DFT-r2SCAN run on AuLa (Cmcm), biaxially strained by +0.5% in the (001) plane finished: near-Fermi-level density of states (DOS, window half-width ≈ 0.2 eV) = 0.691 states/eV per atom, Fermi velocity averaged over the Fermi surface = 4.723 10⁵ m/s, energy difference ΔE with respect to the unstrained lattice = 0.352 meV/atom, average in-plane stress (tensile positive) = 0.368 GPa